Compound  Space group  Functional  net spin moment [μB per atom]
Nb4MnFeGe  No. 10  r2SCAN  0.00
MoSe4  No. 66  r²SCAN+rVV10  0.00